Simulation summary

Q: What does r2SCAN+D3(BJ) give for HfIn₂MgO₆ (space group R3, rhombohedral)?
A: The ΔEf is -2.64 eV per atom.

Task: estimate the PBEsol result for LiZn2GaS4 (space group I-42m).
Answer: ΔEf -0.94 eV per atom